{"compound": "tetragonal HfO3Sr", "space_group": "I4/mcm", "method": "DFT (PBEsol)", "relative energy vs. the Cmcm polymorph [meV/atom]": 1.19}
{"compound": "rock-salt SnTe", "space_group": "Fm-3m", "method": "PW91", "remark": "doubtful: it includes the strain energy of another functional's geometry", "relative energy vs. the Cmcm polymorph [meV/atom]": -43.29}
{"compound": "HNaO", "space_group": "P4/nmm", "method": "DFT (r2SCAN)", "remark": "doubtful: it includes the strain energy of another functional's geometry", "relative energy vs. the Cmcm polymorph [meV/atom]": 33.22}
{"compound": "LiO3Ta", "space_group": "Pnma", "method": "DFT (PBEsol)", "relative energy vs. the Cmcm polymorph [meV/atom]": -88.74}